Simulation summary

[HSE06-D3(BJ)//r2SCAN+rVV10] clean Ge(111)-2×2 with adatoms, neutral Sb atom on Ge's site, 1.66 nm² cell (remark: r2SCAN+rVV10 missed its lab check; its electronic state is in doubt): E_seg (layer 6 → layer 2), negative if favorable = -0.61 eV
[PBEsol ΔSCF on r2SCAN+rVV10 geometries] a-Ta2O5 functionalized with OH at 4.7 groups/nm², surface O atom (bonded to Ta, and to Si of the adsorbate; accepting an H bond from O; 1.1 Å below the adsorbate-free surface's top heavy atom) beside reacted SiH2Cl2 (split into ClH2Si (on O) and Cl (on Ta)), adsorption density 0.79 nm⁻² (remark: its lab check passed, but had no case like this; one small patch, and a learned potential made the glass; the surface is metastable, as it has a lower form; other products may be lower): BE(O 1s) relative to E_vac of the surface prior to adsorption (single-line experimental calibration) = 535.81 eV, O 1s binding energy shift relative to the substrate peak = 0.47 eV
[LAK on r2SCAN geometries] amorphous InGaZnO_x (In/Ga/Zn molar ratio 3/1/2), O atom (bonded to 2 In and 1 Ga; 3.15 Å from the defect) at two interstitial H from a split H2 (charge 0; as one H on metal and a hydroxyl; the metals nearest to either H are Zn at 1.6 Å, Zn at 1.9 Å, Ga at 2.3 Å, Zn at 2.5 Å and In at 2.7 Å) (remark: such values missed their lab check; a learned potential made the glass; includes a lasting rearrangement of the glass): ¹⁷O quadrupolar coupling constant C_Q = 3.46 MHz
[ωB97M-V//ωB97X-D3(BJ)] product-side complex on the gas-phase ligand-exchange pathway from W(CH3)3F3 + Al(CH3)3 to W(CH3)4F2 + Al(CH3)2F, in the singlet electronic state (remark: not checked against measurements): enthalpy relative to the separated reactants at 298 K = -165.2 kJ mol⁻¹
[r2SCAN+rVV10//rev-vdW-DF2] reaction Ru(C6H6)(tmm)* → Ru(cyclo[CCHCHCHCHCH])(tmm)* + H* on Ru(0001) precovered with 10.1 H per nm², 1.59 nm² cell, tmm: trimethylenemethane (remark: the same calculation in rev-vdW-DF2 missed its lab check on clean surfaces' barriers; the barrier may be too high, as the path starts above the reactants' lowest state; the search may have missed a lower arrangement of the layer; any barrier to entering the layer is left out): transition-state energy relative to the gas-phase reactant = -1.07 eV
[PBEsol ΔSCF on r2SCAN+rVV10 geometries] bare silicon (111) in the adatom and rest-atom (2×2) reconstruction, Si atom (in C3H9Si; bonded to 3 C, and to Si of the surface) of reacted SiMe3Cl (split into C3H9Si (on Si) and Cl (on Si)), adsorption density 0.65 nm⁻² (remark: its lab check passed, but had no case like this; the real surface's full reconstruction is left out; other products may be lower): BE(Si 2p3/2) relative to E_vac of the surface prior to adsorption (single-line experimental calibration) = 104.63 eV, Si 2p3/2 binding energy shift relative to the substrate peak = 0.41 eV
[LAK on r2SCAN geometries] amorphous In-Ga oxide (In:Ga = 2:1), O atom (bonded to 3 In; 3.83 Å from the defect) at interstitial H (charge -1; as H on metal; nearest metals Ga at 1.6 Å, In at 2.1 Å, In at 2.6 Å, In at 3.2 Å and In at 3.5 Å) (remark: such values missed their lab check; a learned potential made the glass; usually not the lowest form at this charge): ¹⁷O quadrupolar coupling constant C_Q = 4.36 MHz
[binary-encounter-Bethe (BEB) theory on G0W0 levels//ωB97X-D3(BJ)] gaseous c-C2H4O, name: ethylene oxide (remark: not checked against measurements): electron-impact TICS at 100 eV = 6.72 Å², electron-impact TICS at 200 eV = 5.53 Å², electron-impact TICS at 500 eV = 3.34 Å², electron-impact TICS at 1000 eV = 2.05 Å²
[r2SCAN-D4/SMD//B3LYP-D4] B-O bond cleavage in BF2-OSi(OH)3 (a borosilicate glass cluster model) by HF with H3O⁺ in aqueous solution, with 3 extra water molecules treated explicitly, 1 mol L⁻¹ preassembled etchant, via an associative pathway (remark: this method missed its lab check; the change with temperature is unreliable; rough, as its top isn't a saddle): log₁₀(k_TST/s⁻¹) per bond (80 °C, [preassociated etchant] = 1 M) = 3.0
[r2SCAN molecular dynamics] (10-10) facet of β-Si3N4, bare before replacement of 2 N by 3 O at 6.0 nm⁻², recoil ejection of SiO from the surface, 29.02 eV outward recoil normal to the surface applied to all of SiO including shared ligands, one trajectory, 3 Si-O and 1 O-Si bonds to the surface, Si 2.42 Å below the highest atom, A = 1.32 nm², T = 0 K: Δr_max of the slab atoms as the ejected SiO comes clear = 0.84 angstrom
[LAK on r2SCAN geometries] amorphous indium-zinc oxide (5:1 In:Zn), Zn atom (bonded to 4 O at 1.91 to 2.15 Å), pristine, quenched model 6 (remark: such values missed their lab check; a learned potential made the glass): QCC C_Q for Zn-67 = 21.8 MHz
[DFT (r2SCAN)] Sc located at the Σ7 (321)[-111] symmetrical tilt grain boundary in body-centred cubic Mo, 1 solute atom per 0.93 nm² (remark: this method missed its lab check): E_seg,min (from a bulk Mo substitutional site, negative if bound) = -0.76 eV
[ωB97M-V//ωB97X-D3(BJ)] gas-phase oxidative-addition pathway from IrCl3 + SiH2Cl2 to Ir(SiH2Cl)Cl4: Eckart tunneling correction factor for the highest transition state at 100 °C = 1, Eckart tunneling correction factor for the highest transition state at 200 °C = 1, Eckart tunneling correction factor for the highest transition state at 300 °C = 1, Eckart tunneling correction factor for the highest transition state at 400 °C = 1
[HSE06 on r2SCAN geometries] GaAs [F-43m], As on Ga's site at the Ga core of the perfect 60° dislocation, Burgers vector 1/2⟨110⟩, line along ⟨110⟩, glide plane (111), core structure: glide set, with a 5/7 ring and a single period, one defect per 16.0 Å of line (remark: not checked against measurements): most stable charge state at the dislocation core with the Fermi level at mid-gap = 0.00 e, lowest-formation-energy charge state in the bulk crystal, EF at midgap = 1 e, +2/+1 charge-state transition energy in the bulk crystal, away from the dislocation, referenced to the bulk valence band edge = 0.50 eV, +1/0 charge-state transition energy in the bulk crystal, away from the dislocation, referenced to the bulk valence band edge = 0.86 eV
[PBE0-D3(BJ)/SMD//B3LYP-D4] wet-etch step in which water, helped by NH3, breaks the Si-Si bond of SiF2-Si on an edge of a ten-atom silicon cluster terminated by H (cluster model of the (100) Si face), extra explicit waters: 3, etchant: 1 M, mechanism: associative (remark: this method missed its lab check; the change with temperature is unreliable): base-10 logarithm of the per-bond Eyring rate in s⁻¹ at 80 °C and an etchant concentration of 1 mol L⁻¹ = 5.6
[r2SCAN+rVV10] (01-12) GaF3 at the fivefold site, reaction Ga* + F* + CH3SH(g) → Ga(SCH3)* + HF(g) at a top Ga atom (originally bonded to 5 F), 2.01 nm² slab cell (remark: not checked against measurements): ΔE_uptake of the ligand = -0.27 eV
[DFT (PBEsol)] bixbyite Y2O3, vanadium at an interstitial site, minimum-energy geometry along the jump path (remark: not checked against measurements): ΔV_rel (q = +2, EF = EV) = 7.5 Å³, relaxation volume in charge state +2 with the Fermi level at the conduction band minimum = 15.7 Å³
[ωB97X-D3(BJ)] the gas-phase protolysis SiH(CH3)2(NH2) + NH3 → SiH(CH3)(NH2)2 + CH4: activation entropy at 298 K and 1 bar relative to the separated reactants on the singlet surface = -154.2 J/(mol K), zero-point vibrational energy contribution to the enthalpy of activation from separated reactants along the singlet path = -0.1 kJ mol⁻¹
[transition-state theory with Eckart tunneling on PBE0-D3(BJ)//ωB97X-D3(BJ)] gas-phase reaction Pt(NH2)3F3 + NH3 → Pt(NH2)4F2 + HF (remark: the same calculation in ωB97M-V missed its lab check on rates; spin-contaminated; part of the path wasn't followed, so the barrier may be higher): base-10 logarithm of the limiting high-pressure rate constant k∞ in cm³ molecule⁻¹ s⁻¹ at 100 °C = -23.6, base-10 logarithm of the limiting high-pressure rate constant k∞ in cm³ molecule⁻¹ s⁻¹ at 200 °C = -21.8, base-10 logarithm of the limiting high-pressure rate constant k∞ in cm³ molecule⁻¹ s⁻¹ at 300 °C = -20.5, base-10 logarithm of the limiting high-pressure rate constant k∞ in cm³ molecule⁻¹ s⁻¹ at 400 °C = -19.7
[B3LYP-D4/C-PCM] aqueous-phase TS2 for Si-O bond dissociation of the organosilicate low-k dielectric cluster Si(CH3)F2-OSiH3 by OH⁻, 3 further explicit waters, etchant at 1 mol/L, associative path; at this point: Si-O breaks: length of the Si–O bond to the leaving group = 2.686 angstrom, magnitude of the unstable-mode frequency = 67 cm⁻¹
[r2SCAN+rVV10] wz-Al0.75Sc0.25N:Mg,Hf with 4.17% Mg and 4.17% Hf as percentages of all cation sites, 0 GPa, one Al32Sc12Hf2Mg2N48 quasirandom supercell, spatially uniform +P to −P switching through P6_3/mmc: V/N_cation at the transition state = 21.97 Å³, c/a (TS) = 1.295, calculated bandgap (at the transition state) = 2.3 eV
[ωB97M-V//ωB97X-D3(BJ) (ωB97X-V for some structures)] the gas-phase silylation Ni(tmeda)Cl2 + SiH2Cl2 → Ni(SiHCl2)(tmeda)Cl + HCl, tmeda: tetramethylethylenediamine: Eckart transmission coefficient κ at 100 °C (highest TS, triplet pathway) = 1, Eckart transmission coefficient κ at 200 °C (highest TS, triplet pathway) = 1, Eckart transmission coefficient κ at 300 °C (highest TS, triplet pathway) = 1, Eckart transmission coefficient κ at 400 °C (highest TS, triplet pathway) = 1
[HSE06-D3(BJ)//r2SCAN+rVV10] Ge(110), with one H on each top Ge atom, etch step (*Ge)(*GeH)2Ge(OCH3) + H2O(g) → (*Ge)(*GeH)Ge(OCH3)(OH) + *GeH2 (H2O breaking the Ge-Ge chain bond), 1.36 nm² cell (remark: not checked against measurements): E_ads = E(surface + reactant) − E(surface) − E(reactant) = -0.25 eV, energy of reaction (infinitely separated reactants to product) = 1.06 eV
[HSE06-D3(BJ)//r2SCAN+rVV10] low-cristobalite SiO2(101) carrying 4.9 single (Q³) SiOH groups per 100 Å², reaction O-SiH2(NEt2)* + NH3 → O-SiH(NH2)(NEt2)* + H2 (co-reactant's ligand exchange; following O-H* + SiH2(NEt2)2 → O-SiH2(NEt2)* + HNEt2; the grafted Si is bonded to one O of the surface), A_cell = 1.63 nm² (remark: not checked against measurements): E(pre-reaction complex) − E(surface) − E(gas-phase reactant) = -0.69 eV, ΔE from infinitely separated reactants to infinitely separated products = -0.62 eV, reaction energy from isolated reactants to adsorbed products (before desorption) = -0.71 eV, desorption energy E_des of the gaseous product = 0.09 eV